DFT-PBEsol predicts that CsNbWO6 [Imma] (+4.5% biaxial strain in the (100) plane) has a volume per atom of 16.8 Å^3/atom.

SevenNet-l3i5 (machine-learned potential) predicts that HgZnO2 [P3m1] has a volume per atom of 15.2 Å^3/atom.